Calculated properties

- tetragonal Ni2Pt (I4/mmm, No. 139), uniaxial strain ε = -0.8% along [110]: MEAM (force field) (remark: doubtful: it relaxed to a cell whose proportions differ from the given one's by over 8%) energy relative to the unstrained cell 0.195 meV/atom, uniaxial stress, positive in tension -0.626 GPa